Calculated properties

Bi2 In5 (C2/m, No. 12); r2SCAN+rVV10; 400–700 nm absorption cross section per volume of a sphere in water in the small-particle limit: 8.1 μm²/μm³; 700–1350 nm absorption cross section per volume of a sphere in water in the small-particle limit: 2.4 μm²/μm³
Sc4GaO (Cmcm); DFT-r2SCAN; 400–700 nm absorption cross section per volume of a sphere in water in the small-particle limit: 17 μm²/μm³; 700–1350 nm absorption cross section per volume of a sphere in water in the small-particle limit: 5.5 μm²/μm³
SrCu2 (C2/m); DFT-r2SCAN; 400–700 nm absorption cross section per volume of a sphere in water in the small-particle limit: 28 μm²/μm³; 700–1350 nm absorption cross section per volume of a sphere in water in the small-particle limit: 5.3 μm²/μm³
Pd2 Pt3 Sc4 (C2/m, No. 12); DFT-r2SCAN; 400–700 nm absorption cross section per volume of a sphere in water in the small-particle limit: 18 μm²/μm³; 700–1350 nm absorption cross section per volume of a sphere in water in the small-particle limit: 6.7 μm²/μm³